Calculated properties

rhombohedral Zr2C (R-3m, #166) by DFT-PBEsol -> density 6.412 g/cm³, mean distance to the nearest neighbour 2.280 Å, lattice constant a 3.303 Å, lattice constant c 15.99 Å, mean distance from the Zr site to its 3 nearest neighbours 2.280 Å
tetragonal NaLiBi2Se4 (P4mm, #99) by DFT-PBEsol -> density 6.224 g/cm³, mean distance to the nearest neighbour 2.724 Å, lattice constant a 4.131 Å, lattice constant c 11.94 Å, mean distance from the Bi site to its first shell of neighbours 2.834 Å
Sc4Ga3N7 (C2/m) by DFT-r2SCAN -> density 5.458 g/cm³, mean distance to the nearest neighbour 2.099 Å, lattice constant a 10.35 Å, lattice constant b 3.142 Å, lattice constant c 9.150 Å, β of the conventional cell 94.90 °
tetragonal TaSnS8 (P422, #89) by DFT-PBE -> density 4.131 g/cm³, mean distance to the nearest neighbour 2.233 Å, lattice constant a 5.570 Å, lattice constant c 7.205 Å, mean distance from the Sn site to its 8 nearest neighbours 2.917 Å